First-principles data

We ran PBEsol at r2SCAN's lattice on a Mg substitutional on Al paired with a N substitutional on O in α-Al2O3 (charge +2, C1 symmetry) and found that its average distance between the defect N atom and 2 neighboring O atoms is 1.483 Å and its defect bond length d_Mg-O (shortest) is 1.866 Å.
When Mg on Hf's site next to N on O's site in HfZrO4 in Pc (polar orthorhombic phase, Hf and Zr in alternate (001) planes, charge +2, at a 3-fold site of O, C1 symmetry) is calculated with r²SCAN, the average distance between the defect N atom and 2 neighboring O atoms is 1.358 Å and the total spin moment m_spin is 1 μ_B.
When a N substitutional on O paired with an Al vacancy defect in rhombohedral LaAlO3 in R-3c (charge +1, C1 symmetry) is calculated with r²SCAN, the average distance between the defect N atom and 2 neighboring O atoms is 1.361 Å and the total spin moment m_spin is 1 μ_B.
We ran r²SCAN on N on O's site next to Y on Zr's site in monoclinic ZrO2 in P21/c (charge +4, at a 3-fold site of O, C1 symmetry) (remark: the structure may be metastable in r2SCAN) and found that its average distance between the defect N atom and 2 neighboring O atoms is 1.263 Å and its total spin moment m_spin is 0 μ_B.